KAuCdSe2 (P-1), Ca substituting for K, 1 in 6
functional: PBEsol
a-axis length: 5.230 Å
lattice parameter b: 7.131 Å
length of lattice vector c: 7.520 Å
average distance from the impurity site to the 6 nearest atoms: 3.083 Å
change in cell volume per atom: -3.494 %

hexagonal HfCr$_6$P$_4$ (P-6m2)
functional: r2SCAN
a-axis length: 7.026 Å
length of lattice vector c: 3.159 Å